DFT results

Compound & Space group & Theory & Result \\
\hline
Cu$_{8}$K$_{3}$Se$_{6}$ & C2/m & r2SCAN meta-GGA & mean Bader charge (K) 0.81 e; mean Bader charge (Cu) 0.33 e; mean Bader charge (Se) -0.85 e \\
Cu$_{2}$EuGa$_{3}$ & P6/mmm & r2SCAN meta-GGA & mean Bader charge (Eu) 1.30 e; mean Bader charge (Cu) -0.33 e; mean Bader charge (Ga) -0.22 e \\
Ag$_{2}$Ca$_{5}$Sb & I4/mcm & r2SCAN meta-GGA & mean Bader charge (Ca) 1.27 e; mean Bader charge (Ag) -1.97 e; mean Bader charge (Sb) -2.40 e \\
La$_{3}$MnPd$_{12}$ & P4/mmm & r2SCAN meta-GGA & mean Bader charge (La) 1.47 e; mean Bader charge (Mn) 0.95 e; mean Bader charge (Pd) -0.45 e \\
C$_{9}$H$_{15}$F$_{6}$N$_{3}$O$_{3}$PRe & P2$_{1}$ & r²SCAN+rVV10 & mean Bader charge (N) -1.11 e; mean Bader charge (H) 0.14 e; mean Bader charge (Re) 1.52 e; mean Bader charge (C) 0.48 e; mean Bader charge (P) 4.00 e; mean Bader charge (O) -1.22 e \\
Cl$_{6}$MgSr$_{2}$ & P2$_{1}$/c & r²SCAN+rVV10 & mean Bader charge (Sr) 1.65 e; mean Bader charge (Mg) 1.73 e; mean Bader charge (Cl) -0.84 e \\
As$_{3}$LaS$_{6}$ & P2$_{1}$/m & r²SCAN+rVV10 & mean Bader charge (La) 1.86 e; mean Bader charge (As) 0.93 e; mean Bader charge (S) -0.77 e \\
GaNa$_{3}$S$_{3}$ & P2$_{1}$/c & r2SCAN meta-GGA & mean Bader charge (Na) 0.86 e; mean Bader charge (Ga) 1.26 e; mean Bader charge (S) -1.28 e \\
FFeO & Pmc2$_{1}$ & r²SCAN+U & mean Bader charge (Fe) 1.99 e; mean Bader charge (O) -1.20 e; mean Bader charge (F) -0.79 e \\
CdCl$_{6}$NiRb$_{2}$ & R$\bar{3}$m & r²SCAN+U+rVV10 & mean Bader charge (Rb) 0.89 e; mean Bader charge (Cd) 1.22 e; mean Bader charge (Ni) 1.18 e; mean Bader charge (Cl) -0.70 e \\
Pd$_{2}$Y$_{8}$Zn & C2/m & r2SCAN meta-GGA & mean Bader charge (Y) 1.06 e; mean Bader charge (Pd) -2.94 e; mean Bader charge (Zn) -2.63 e \\
C$_{32}$H$_{24}$N$_{6}$O$_{2}$ & P$\bar{1}$ & r²SCAN+rVV10 & mean Bader charge (C) 0.26 e; mean Bader charge (H) 0.07 e; mean Bader charge (O) -1.16 e; mean Bader charge (N) -1.29 e \\